rev-vdW-DF2 predicts that CHCHCH(ads) → C2H2(ads) + CH(ads) on Pt(111) has a C-C distance in the transition state (breaking bond) of 1.95 Å, a magnitude of the transition state's imaginary frequency (rigid slab) of 571 cm-1, a net Bader charge on the adsorbate in the transition state of -0.22 e and a zero-point correction to the forward barrier of -0.10 eV.